PBEsol predicts that Be_Si in 4H-carborundum (P63mc) (4H polytype, hexagonal (h) Si site, charge -2) has a distance from Be to C (the 3 nearest C) of 1.89 Å, a stretching force constant between Be and C (the 3 nearest C) of 3.2 eV/Å², a distance from Be to C (the 4th nearest C) of 1.91 Å and a stretching force constant between Be and C (the 4th nearest C) of 2.8 eV/Å².